| Formula | System | Theory | Mean distance to the closest neighbouring atom [Å] | Vertical height h between the lowest and highest atoms [Å] | Minimum first-shell distance around Ge [Å] | Longest Ge–neighbour distance in the first coordination sphere [Å] |
|---|---|---|---|---|---|---|
| GeSb2Te4 | sheet, +2% biaxial strain in its plane | DFT (PBE) | 3.003 | 10.93 | 2.857 | 2.857 |